Simulation summary

We ran PBEsol on tetragonal barium titanate (space group P4mm) (+3% biaxial strain in the (100) plane, other dimensions held) and found that its mean electron effective mass is 0.65 electron masses. Experimentally, unstrained BaTiO3 (P4mm) has an electron mass of 6.5 m_e.